Computed values

DFT-r2SCAN predicts that the Li_Zn–N_O pair in O1 Zn1 (trigonal C_3v center, charge q = -1) has an interatomic distance d_N–Zn from the defect N, averaged over 3 adjacent Zn atoms of 1.917 Å, an interatomic distance d_Li–O from the defect Li, averaged over 3 adjacent O atoms of 1.929 Å and a net integrated spin magnetization of 1 μB.